DFT results

With DFT-PBE, we obtain for intermetallic Mn$_5$Co$_3$Pt$_2$ [No. 123] a V/N of 13 A^3/atom. With DFT-PBE, we obtain for strontium aluminum titanium oxide (SrAl$_2$TiO$_6$) [No. 44] (at a pressure of 3 GPa) a cell length a of 5.391 Å, a cell parameter along the b axis of 7.401 Å, a lattice constant c of 5.125 Å, a density of 4.636 g/cm^3 and a mean nearest-neighbor separation of 1.921 Å.